[r2SCAN] amorphous 44.9Ta₂O₅–55.1GeO₂ (mol%) (remark: a learned potential made the glass): static dielectric constant = 13.2
[r²SCAN with HSE06's shift] amorphous Ge40As29Te31 (remark: a learned potential made the glass): refractive index at 1550 nm = 4.688
[r2SCAN] amorphous In58Sn21Zn21 oxide (remark: a learned potential made the glass): static dielectric constant = 14.7
[r2SCAN] amorphous Fe₆₁B₃₃Nb₆ (remark: a learned potential made the glass): density = 7.180 g/cm³, mean coordination = 11.8, mean bond length = 2.418 Å, formation energy = -0.0500 eV/atom
[r²SCAN+rVV10] amorphous Ge₂₁Se₆₆Te₁₃ (remark: a learned potential made the glass): density = 4.336 g/cm³, Young's modulus = 13.3 GPa, mean coordination = 2.44, mean bond length = 2.422 Å, formation energy = -0.102 eV/atom
[r²SCAN with HSE06's shift] amorphous Ge₃₁Se₄₈Te₂₁ (remark: a learned potential made the glass): refractive index at 1550 nm = 2.854
[r²SCAN with HSE06's shift] amorphous Si₀.₅₃B₀.₄₇O₁.₁₇₇N₀.₃₉₂ (remark: a learned potential made the glass): calculated Tauc gap = 5.31 eV, refractive index at 633 nm = 1.592
[r2SCAN] amorphous Ge₃₄Sb₁₃S₃₀Te₂₃ (remark: a learned potential made the glass): static dielectric constant = 25.9